MoCuO4-III by HSE06 (remark: not the ground state) -> calculated widest gap near the Fermi level 2.562 eV, calculated gap between filled and empty levels 2.562 eV, largest spin moment on one atom 0.771 μB
Bi6TeO12 (space group R-3) by mBEEF -> calculated widest gap near the Fermi level 2.936 eV, calculated gap between filled and empty levels 2.936 eV
RbH3O2 (space group Cc), substitutional Se impurity at the O site (Se(O)) (3-fold site), 1 in every 12 substituted by PBEsol -> calculated widest gap near the Fermi level 2.781 eV, calculated gap between filled and empty levels 2.781 eV
Al5NAs4 (space group Cm), neutral As-on-Al antisite (site 2 of 5), 50-atom cell by HSE06 -> calculated widest gap near the Fermi level 0.652 eV
Ga2Na2GeSe6 (space group Fdd2) by HSE06 -> calculated widest gap near the Fermi level 2.833 eV, calculated gap between filled and empty levels 2.833 eV
SnMn2S4 (space group Cmmm), substitutional Br impurity at the S site (Br(S)) (5-fold site), 1 in every 16 substituted by mBEEF -> calculated widest gap near the Fermi level 0.704 eV, calculated gap between filled and empty levels 0.000 eV
GeS (space group P21/m), Pb substituting for Ge, 12.5% Pb by r2SCAN+rVV10 -> calculated widest gap near the Fermi level 0.707 eV, calculated gap between filled and empty levels 0.707 eV [experimental value: undoped GeS (Pnma): band gap = 1.6 eV]
Ni4Zr3Sb2As2 (space group Fmm2) by r2SCAN -> calculated widest gap near the Fermi level 0.600 eV, calculated gap between filled and empty levels 0.600 eV
La2Zr2O5Te2 (space group I4/mmm), neutral La-on-Zr antisite, 33-atom cell by HSE06 -> calculated widest gap near the Fermi level 1.697 eV, calculated gap between filled and empty levels 0.000 eV
CaRhF6 (space group R-3), Sb substituting for Ca, 1 in 4 by M08-HX (remark: doubtful) -> calculated widest gap near the Fermi level 1.661 eV, calculated gap between filled and empty levels 0.000 eV, net spin moment of the cell 1 μB, largest spin moment on one atom 0.880 μB
ordered Mg0.5Cd0.5Se (space group P-4m2), substitutional Br impurity at the Se site (Br(Se)), 1 in every 16 substituted by r2SCAN+D4 -> calculated widest gap near the Fermi level 2.002 eV, calculated gap between filled and empty levels 0.000 eV
PtAgO2 (space group P2/m), Pd substituting for Ag (site 2 of 2), 1 in 6 by HSE06 -> calculated widest gap near the Fermi level 1.538 eV, calculated gap between filled and empty levels 1.538 eV, net spin moment of the cell 1 μB, largest spin moment on one atom 0.668 μB